Simulation summary

According to RPBE//rev-vdW-DF2, Ru(PF<sub>2</sub>) on Ru(0001) (remark: the same calculation in rev-vdW-DF2 missed its lab check) has an E<sub>form</sub> using solid Ru and HF, PH<sub>3</sub> and H<sub>2</sub> gases as references of -0.71 eV.